According to LAK on r2SCAN geometries, a Zn atom (bonded to 4 O at 1.93 to 2.01 Å) in a-GaZnO (Ga:Zn = 1:5) (quenched structure 6, no defects) (remark: such values missed their lab check; a learned potential made the glass) has a quadrupole coupling C_Q of ⁶⁷Zn of -13.2 MHz.

At the HSE06 on r2SCAN geometries level, a Zn atom (bonded to 4 O; 2.50 Å from the defect) at interstitial H (charge +1; as a hydroxyl; nearest metals Zn at 2.5 Å, Zn at 2.5 Å, Ga at 2.5 Å, In at 2.7 Å and In at 3.2 Å) in amorphous In-Ga-Zn oxide (In:Ga:Zn = 2:1:2) (remark: such values missed their lab check; a learned potential made the glass) shows a quadrupole coupling C_Q of ⁶⁷Zn of 19.2 MHz.

At the LAK on r2SCAN geometries level, a Zn atom (bonded to 3 O; to 4 O without the defect; 1.96 Å from the defect) at an O vacancy with one H 2.4 Å away (charge -1; as H on metal; the missing O was bonded to 1 Ga and 3 Zn; the metals nearest to the vacant site are Zn at 1.6 Å, Ga at 1.8 Å, Zn at 2.0 Å, Zn at 2.5 Å and Zn at 3.5 Å) in a-GaZnO (Ga:Zn = 1:2) (remark: such values missed their lab check; a learned potential made the glass; metals trap two of the electrons, and in HSE06 such forms are almost never as stable as charge +1) shows a quadrupole coupling C_Q of ⁶⁷Zn of 17.7 MHz.

According to r²SCAN, a Zn atom (bonded to 4 O; 3.77 Å from the defect) at an O vacancy (charge +2; the missing O was bonded to 2 In and 2 Zn; nearest metals In at 2.4 Å, In at 2.5 Å, Zn at 2.6 Å, Zn at 2.6 Å and Zn at 3.4 Å) in a-InZnO (In:Zn = 1:5) (remark: such values missed their lab check; a learned potential made the glass) has a quadrupole coupling C_Q of ⁶⁷Zn of 15.6 MHz and a field-gradient asymmetry η of 0.34.

According to HSE06 on r2SCAN geometries, a Zn atom (bonded to 4 O; to 3 O without the defect; 2.59 Å from the defect) at an O vacancy holding two H (charge +2; as one H on metal and a hydroxyl; the missing O was bonded to 1 In, 1 Ga and 2 Zn; nearest metals Ga at 1.9 Å, Zn at 2.0 Å, In at 2.6 Å, Ga at 3.3 Å and Zn at 3.5 Å) in amorphous In-Ga-Zn oxide (In:Ga:Zn = 1:1:4) (remark: such values missed their lab check; a learned potential made the glass; the structure isn't a minimum in HSE06) has a quadrupole coupling C_Q of ⁶⁷Zn of -28.5 MHz.

According to HSE06 on r2SCAN geometries, a Zn atom (bonded to 4 O; 3.18 Å from the defect) at an O vacancy with two H 2.1 and 4.1 Å away (charge +2; as one H on metal and a hydroxyl; the missing O was bonded to 1 In and 2 Ga; the metals nearest to the vacant site are Ga at 2.4 Å, In at 2.5 Å, Ga at 2.6 Å, In at 3.2 Å and In at 3.3 Å) in amorphous In-Ga-Zn oxide (In:Ga:Zn = 3:2:1) (remark: such values missed their lab check; a learned potential made the glass) has a quadrupole coupling C_Q of ⁶⁷Zn of 18.3 MHz.

According to LAK on r2SCAN geometries, a Zn atom (bonded to 4 O and 1 H; to 4 O without the defect; 1.74 Å from the defect) at an O vacancy holding one H (charge -1; as H on metal; the missing O was bonded to 2 In and 1 Zn; nearest metals In at 1.4 Å, In at 2.0 Å, Zn at 3.1 Å, Zn at 3.2 Å and In at 3.7 Å) in a-InZnO (In:Zn = 2:1) (remark: such values missed their lab check; a learned potential made the glass; metals trap two of the electrons, and in HSE06 such forms are almost never as stable as charge +1; includes a lasting rearrangement of the glass; the sign means little, as η is near 1) has a quadrupole coupling C_Q of ⁶⁷Zn of 14.6 MHz.

According to HSE06 on r2SCAN geometries, a Zn atom (bonded to 4 O; 2.87 Å from the defect) at an O vacancy (charge +2; the missing O was bonded to 2 In and 1 Zn; nearest metals In at 2.3 Å, Zn at 2.4 Å, In at 2.6 Å, Zn at 2.9 Å and In at 3.1 Å) in amorphous phase of In-Ga-Zn-O with 4:1:1 cation stoichiometry (remark: such values missed their lab check; a learned potential made the glass) has a quadrupole coupling C_Q of ⁶⁷Zn of 10.9 MHz.

At the LAK on r2SCAN geometries level, a Zn atom (bonded to 4 O; 2.70 Å from the defect) at interstitial H (charge -1; as a hydroxyl; nearest metals Ga at 2.4 Å, Ga at 2.7 Å, Ga at 2.7 Å, Zn at 2.7 Å and Zn at 2.7 Å) in amorphous phase of In-Ga-Zn-O with 1:3:2 cation stoichiometry (remark: such values missed their lab check; a learned potential made the glass; metals trap two of the electrons, and in HSE06 such forms are almost never as stable as charge +1; includes a lasting rearrangement of the glass) shows a quadrupole coupling C_Q of ⁶⁷Zn of 18.6 MHz.

At the HSE06 on r2SCAN geometries level, a Zn atom (with a share of the trapped electrons; neighbours O at 2.07, 2.12 and 2.15 Å; nearest metal Ga at 2.34 Å; 3.4 Å from the defect) at interstitial H (charge -1; as a hydroxyl; nearest metals Ga at 2.3 Å, Zn at 2.5 Å, Ga at 2.5 Å, Ga at 2.8 Å and Zn at 3.0 Å) in amorphous In-Ga-Zn oxide (In:Ga:Zn = 1:1:2) (remark: such values missed their lab check; a learned potential made the glass; metals trap two of the electrons, and in HSE06 such forms are almost never as stable as charge +1; includes a lasting rearrangement of the glass; the sign means little, as η is near 1) shows a quadrupole coupling C_Q of ⁶⁷Zn of 28.8 MHz and a field-gradient asymmetry η of 0.93.

According to LAK on r2SCAN geometries, a Zn atom (bonded to 4 O; 3.39 Å from the defect) at an O vacancy with one H 3.6 Å away (charge -1; as H on metal; the missing O was bonded to 1 In and 3 Zn; the metals nearest to the vacant site are In at 2.0 Å, Zn at 2.1 Å, In at 2.4 Å, In at 2.6 Å and Zn at 3.1 Å) in amorphous In-Zn oxide (In:Zn = 1:1) (remark: such values missed their lab check; a learned potential made the glass; it may ionize in a larger cell; metals trap two of the electrons, and in HSE06 such forms are almost never as stable as charge +1) has a quadrupole coupling C_Q of ⁶⁷Zn of -25.6 MHz.

According to LAK on r2SCAN geometries, a Zn atom (bonded to 4 O at 1.93 to 2.00 Å) in a-InZnO (In:Zn = 1:2) (quenched structure 7, no defects) (remark: such values missed their lab check; a learned potential made the glass) has a quadrupole coupling C_Q of ⁶⁷Zn of 24.1 MHz.

According to HSE06 on r2SCAN geometries, a Zn atom (bonded to 4 O; 3.06 Å from the defect) at an O vacancy (charge +2; the missing O was bonded to 2 In and 2 Zn; nearest metals Zn at 2.1 Å, In at 2.2 Å, In at 2.4 Å, Zn at 3.1 Å and In at 3.8 Å) in amorphous phase of In-Ga-Zn-O with 3:1:1 cation stoichiometry (remark: such values missed their lab check; a learned potential made the glass) has a quadrupole coupling C_Q of ⁶⁷Zn of -19.4 MHz.

According to LAK on r2SCAN geometries, a Zn atom (bonded to 4 O; 3.90 Å from the defect) at interstitial H (charge +1; as a hydroxyl; nearest metals Zn at 2.6 Å, In at 2.6 Å, Ga at 2.6 Å, In at 2.7 Å and Zn at 2.8 Å) in amorphous-phase InGaZnO4 (remark: such values missed their lab check; a learned potential made the glass; includes a lasting rearrangement of the glass; the sign means little, as η is near 1) has a quadrupole coupling C_Q of ⁶⁷Zn of 25.6 MHz.

At the r2SCAN with semicore states level, a Zn atom (bonded to 4 O at 1.86 to 2.14 Å) in a-GaZnO (Ga:Zn = 2:1) (quenched structure 7, no defects) (remark: such values missed their lab check; a learned potential made the glass) shows a quadrupole coupling C_Q of ⁶⁷Zn of -26.9 MHz.

According to r²SCAN, a Zn atom (bonded to 4 O and 1 H; to 4 O without the defect; 1.90 Å from the defect) at an O vacancy holding two H (charge +2; as one H on metal and a hydroxyl; the missing O was bonded to 2 Ga and 1 Zn; nearest metals Ga at 1.7 Å, Zn at 2.1 Å, Ga at 2.9 Å, Ga at 3.1 Å and Zn at 3.3 Å) in amorphous phase of In-Ga-Zn-O with 1:2:1 cation stoichiometry (remark: such values missed their lab check; a learned potential made the glass; includes a lasting rearrangement of the glass) has a quadrupole coupling C_Q of ⁶⁷Zn of -23.0 MHz and a field-gradient asymmetry η of 0.70.

According to LAK on r2SCAN geometries, a Zn atom (bonded to 5 O at 1.96 to 2.15 Å) in a-InZnO (In:Zn = 5:1) (quenched structure 6, no defects) (remark: such values missed their lab check; a learned potential made the glass; the sign means little, as η is near 1) has a quadrupole coupling C_Q of ⁶⁷Zn of 10.4 MHz.

At the LAK on r2SCAN geometries level, a Zn atom (bonded to 4 O; 3.20 Å from the defect) at interstitial H (charge -1; as H on metal; nearest metals Ga at 1.6 Å, In at 2.9 Å, In at 3.1 Å, Zn at 3.2 Å and In at 3.3 Å) in amorphous phase of In-Ga-Zn-O with 10:1:1 cation stoichiometry (remark: such values missed their lab check; a learned potential made the glass; the structure isn't a minimum in HSE06; usually not the lowest form at this charge) shows a quadrupole coupling C_Q of ⁶⁷Zn of 26.0 MHz.

At the HSE06 on r2SCAN geometries level, a Zn atom (bonded to 4 O; to 3 O without the defect; 2.50 Å from the defect) at interstitial H (charge +1; as a hydroxyl; nearest metals Ga at 2.4 Å, Zn at 2.5 Å, Zn at 2.5 Å, Ga at 2.6 Å and Ga at 2.8 Å) in a-GaZnO (Ga:Zn = 5:1) (remark: such values missed their lab check; a learned potential made the glass) shows a quadrupole coupling C_Q of ⁶⁷Zn of 25.2 MHz.

According to LAK on r2SCAN geometries, a Zn atom (bonded to 6 O; 3.61 Å from the defect) at an O vacancy (charge 0; the missing O was bonded to 1 In and 2 Ga; nearest metals Ga at 1.1 Å, Ga at 1.7 Å, In at 2.6 Å, In at 3.0 Å and Zn at 3.3 Å) in amorphous In-Ga-Zn oxide (In:Ga:Zn = 2:1:1) (remark: such values missed their lab check; a learned potential made the glass) has a quadrupole coupling C_Q of ⁶⁷Zn of 11.5 MHz.

According to r²SCAN, a Zn atom (bonded to 4 O; 3.13 Å from the defect) at interstitial H (charge -1; as H on metal; nearest metals Zn at 1.5 Å, Zn at 1.8 Å, Zn at 2.1 Å, Zn at 2.7 Å and Zn at 3.1 Å) in amorphous In-Zn oxide (In:Zn = 1:3) (remark: such values missed their lab check; a learned potential made the glass; usually not the lowest form at this charge) has a quadrupole coupling C_Q of ⁶⁷Zn of -15.0 MHz and a field-gradient asymmetry η of 0.78.

According to HSE06 on r2SCAN geometries, a Zn atom (bonded to 4 O; 3.77 Å from the defect) at an O vacancy holding one H (charge +1; as H on metal; the missing O was bonded to 2 In and 2 Zn; nearest metals Zn at 1.7 Å, In at 2.0 Å, In at 2.6 Å, Zn at 2.8 Å and Zn at 3.0 Å) in amorphous phase of In-Ga-Zn-O with 5:1:6 cation stoichiometry (remark: such values missed their lab check; a learned potential made the glass; the sign means little, as η is near 1) has a quadrupole coupling C_Q of ⁶⁷Zn of -12.4 MHz.

At the LAK on r2SCAN geometries level, a Zn atom (bonded to 3 O and 1 H; to 4 O without the defect; 1.88 Å from the defect) at an O vacancy holding one H (charge +1; as H on metal; the missing O was bonded to 1 In and 2 Zn; nearest metals Zn at 1.9 Å, Zn at 2.0 Å, In at 2.1 Å, In at 3.3 Å and Ga at 3.4 Å) in amorphous phase of In-Ga-Zn-O with 3:1:2 cation stoichiometry (remark: such values missed their lab check; a learned potential made the glass; the sign means little, as η is near 1) shows a quadrupole coupling C_Q of ⁶⁷Zn of 21.0 MHz.